First-principles data

Formula	Case	Method	Remark	Bader charge of the reacting O atom at the transition state [e]	Bader charge of the reacting H atom at the transition state [e]	Bader charge of the reacting Ru atom at the transition state [e]	Bader charge of the reacting C atom at the transition state [e]
amorphous SiO2 with 4.1 OH per nm²	reaction O-H* + Ru(cymene)(chd) → O-Ru(chd)(cymene·H)* (Ru(cymene)(chd) = (1,3-cyclohexadiene)(p-cymene)ruthenium) at a full inhibitor layer of (dimethylamino)trimethylsilane (bound by SiMe3(NMe2) + H* → SiC3H9* + C2H7N; 2.8 per nm²), less one molecule per cell,, 1.45 nm² cell	r2SCAN+rVV10	one patch of a glass that a learned potential made; the slab has a lower form	-1.45	0.40	0.75	-0.10